[DFT-r2SCAN] CaY3Au4 intermetallic (R-3m): principal EFG component Vzz at the Ca site = 0.14 ×10²¹ V/m², Ca quadrupolar asymmetry parameter ηQ = 0.00, Ca quadrupolar coupling magnitude = 0.135 MHz, highest nuclear quadrupole resonance frequency of calcium = 0.029 MHz